Calculations on Br4 C4 S3 [P-1] (biaxially strained by +0.75% in the (010) plane) with DSH yield a theoretical minimum direct band gap of 4.125 eV.
Calculations on C4H6N2S2Sn [Pmmn] (under an applied pressure of 3 GPa) with HSE06+D3 yield a theoretical minimum direct band gap of 4.811 eV.
With GW (G0W0 from HSE06), we obtain for cadmium(II) selenide [I-43m] (fixed HgSe cell) a theoretical minimum direct band gap of 2.323 eV and a median photon energy of the optical transitions of 6.126 eV. In experiments on unstrained CdSe (wurtzite, P63mc), the band gap is 1.73 eV (at Γ).
Calculations on bismuth tungsten oxide [Aea2] (biaxially strained by -4.5% in the (001) plane) with r2SCANh yield a theoretical minimum direct band gap of 3.146 eV.
Calculations on C24H10F24N10Rh2 [P-1] with DD-r2SCANH yield a theoretical minimum direct band gap of 6.893 eV.
Calculations on C8 O4 S2 [Pnnm] (fixed C8O4Se2 cell) with HSE06+D3 (remark: doubtful: it relaxed to a cell whose proportions differ from the given one's by over 8%) yield a theoretical minimum direct band gap of 2.405 eV.
Calculations on Al5 B1 N5 P1 [Cm] with vdW-DF2 yield a theoretical minimum direct band gap of 1.044 eV.
Calculations on Cd1 Mg3 S6 Zn2 [Cm] with HSE yield a theoretical minimum direct band gap of 3.614 eV.